Computed values

A neutral Zn vacancy in La2Zn2Al3 (P21/m) (28-atom cell, from the pure elements) was studied in OFR2 (remark: doubtful: it includes the strain energy of another functional's geometry), where its formation energy equals 1.40 eV.

CaGaAl₂ (#62) was studied in r²SCAN+rVV10 (remark: doubtful: it includes the strain energy of another functional's geometry), where its E_form equals -0.36 eV/atom.